r2SCAN gives the (010) surface of Sc2Se2S [C2/m] an ionization potential (IP) of 5.6 eV. r2SCAN gives the (010) O6Pa2Pb surface [Immm] an ionization potential (IP) of 5.3 eV. r2SCAN+rVV10 gives the (0001) Ga2Mn2Se5 surface [P-3m1] an ionization potential (IP) of 4.4 eV. r2SCAN predicts that the (100) BiO6SrVZn surface [Pnma] has an ionization potential (IP) of 7.1 eV. r2SCAN+rVV10 predicts that the (100) surface of PaO(BO3) [C2/m] has an ionization potential (IP) of 7.2 eV. r2SCAN+U predicts that the (-111) Cr2Ni8O11 surface [P-1] has an ionization potential (IP) of 4.7 eV. r2SCAN+rVV10 predicts that the (010) AsIn3Se3 surface [Cm] has an ionization potential (IP) of 5.5 eV. r2SCAN gives the (111) surface of NbWO4 [Pbcn] an ionization potential (IP) of 4.3 eV. r2SCAN gives the (111) AlO2Rb surface [Fd-3m] an ionization potential (IP) of 3.2 eV. r2SCAN predicts that the (010) surface of Sr2BeMnO5 [Imma] has an ionization potential (IP) of 5.2 eV. r2SCAN predicts that the (310) BiLi7S2 surface [C2/m] has an ionization potential (IP) of 3.4 eV. r2SCAN+rVV10 predicts that the (001) Na3OSb surface [C2/m] has an ionization potential (IP) of 3.1 eV. r2SCAN+rVV10 gives the (711) Ca3F16Mg5 surface [C2/c] an ionization potential (IP) of 8.3 eV. r2SCAN+U+rVV10 predicts that the (010) βII-Li3O4V surface has an ionization potential (IP) of 6.5 eV. r2SCAN predicts that the (2-1-12) Ga2O9Zn6 surface [P-31m] has an ionization potential (IP) of 5.7 eV. r2SCAN+U predicts that the (01-1) Fe2GaO12V3 surface [P-1] has an ionization potential (IP) of 7.4 eV. r2SCAN predicts that the (100) surface of BeAl2C2 [P-4m2] has an ionization potential (IP) of 4.5 eV. r2SCAN+rVV10 gives the (0001) surface of GeSb2S4 [R-3m] an ionization potential (IP) of 5.7 eV. r2SCAN gives the (010) surface of BaTiN2 [Cmce] an ionization potential (IP) of 2.0 eV. r2SCAN gives the (001) As2OSr4 surface [P4/nmm] an ionization potential (IP) of 3.1 eV. r2SCAN gives the (0001) Al7C7NaY2 surface [P63/mmc] an ionization potential (IP) of 1.6 eV. r2SCAN gives the (112) Co2GeTeTi2 surface [P-4m2] (NM calculation) an ionization potential (IP) of 4.0 eV. r2SCAN+rVV10 predicts that the (20-1) Ga2Se5 surface [C2/m] has an ionization potential (IP) of 5.5 eV. r2SCAN gives the (110) surface of SrCdB2O5 [C2/c] an ionization potential (IP) of 5.9 eV.